zinc-blende ZnS(110) at one H2S per top Zn, of which 1/3 have split into SH and H, O atom (bonded to S and Zn of the surface) of reacted O3 (split into HO2 (with H from the slab, on S) and HOS (with SH from the slab, on Zn)), coverage = 0.82/nm2; r²SCAN ΔSCF on r²SCAN+rVV10 geometries (remark: its lab check passed, but had no case like this; the surface is metastable, as it has a lower form; other products may be lower); O 1s binding energy (referenced to the vacuum level of the adsorbate-free surface, calibrated to one measured line) 537.59 eV